Computed values

With r2SCAN+rVV10, we obtain for the (011) face of PtRuP8F24 [Amm2] (remark: perhaps lowered by a distortion) a surface formation energy of 0.11 J m⁻².

Calculations on Th2N2Po [I4/mmm] with HSEsol yield an E_f of -1.96 eV per atom.

Calculations on the (001) face of scandium sesquisulfide (Sc2S3) [P2_1/m] with r2SCAN+rVV10 yield an ionization potential of 7.42 eV.

Calculations on ScTi2Al3 [Cmmm] with the RPA on a set of vacancies (on r2SCAN's orbitals, as a correction to PBEsol) yield a RPA-corrected average energy of a set of vacancies of 1.58 eV.